When cubic LiAg₇ in Fm3̄m ([001]–[110] shear strain: +3%) is calculated with GGA-PBE (remark: doubtful: the k-mesh, or the interpolation on it, may be too coarse), the D(E) averaged from about 0.2 eV below to about 0.2 eV above EF is 0.285 states/eV per atom.